DFT results

compound	space group	system	method	remark	equilibrium activation energy of diffusion by vacancies, from its most stable site [eV]
Re	P63/mmc, no. 194	Sn in solid solution	optB86b-vdW on r2SCAN geometries	the same calculation in r2SCAN missed its lab check on differences between solutes	4.73
Au	Fm-3m, no. 225	Hf in solid solution	optB86b-vdW on r2SCAN geometries	the same calculation in r2SCAN missed its lab check on differences between solutes	2.02
Mo	Im-3m	dissolved Cd	RPBE on r2SCAN geometries	the same calculation in r2SCAN missed its lab check on differences between solutes	3.60
Os	P63/mmc, no. 194	Rh in solid solution	PBEsol on r2SCAN geometries	the same calculation in r2SCAN missed its lab check on differences between solutes	6.55
Zr	P63/mmc, no. 194	Mn in solid solution	r2SCAN meta-GGA	this method missed its lab check on differences between solutes	3.27
Ag	Fm-3m, no. 225	Sc in solid solution	r2SCAN meta-GGA	this method missed its lab check on differences between solutes	1.42
Al	Fm-3m	dissolved W	PBEsol on r2SCAN geometries	the same calculation in r2SCAN missed its lab check on differences between solutes	3.15